When the etch step (*Si)2(*SiH)SiH + H2O(g) → (*Si)(*SiH)SiH(OH) + *SiH (H2O breaking the Si-Si back bond) on dimer-reconstructed Si(100)-(2×1) surface with each dimer atom capped by one H (A = 1.18 nm² per surface cell) is calculated with ωB97M-V//r2SCAN+rVV10 with a CCSD(T) cluster correction (remark: not checked against measurements), the adsorption energy of the reactant in the initial state, negative when bound is -0.24 eV and the energy of the product relative to the separated reactants is -0.01 eV.

When the etch step (*O)3SiCl + H2O(g) → (*O)2SiCl(OH) + *OH (H2O breaking the Si-O back bond) on low-cristobalite SiO2(101) carrying 4.9 single silanol (≡Si–OH) sites per nm² (1.63 nm² slab model) is calculated with HSE06-D3(BJ)//r2SCAN+rVV10 with a ωB97M-V cluster correction (remark: not checked against measurements), the energy of adsorption before reaction (negative = favourable) is -0.62 eV and the energy change on forming the product from the separated reactants is 0.00 eV.